First-principles data

According to rev-vdW-DF2, the reaction CoO(EtCp)* → Co(EtCp)* + O* on Co(0001) has a breaking Co-O bond distance at the TS of 2.47 angstrom, a rigid-slab imaginary frequency at the first-order saddle point, given as a positive number of 129 cm⁻¹, a net atomic Bader charges summed over the adsorbate in the transition state of -0.68 e and a ZPE correction to the forward barrier of -0.04 eV.